crystal; symmetry; theory; volume per atom [Å^3/atom]
ordered AgGa₀.₅Al₀.₅S₂; #82; PET-OMAD-S (machine-learned potential); 20.8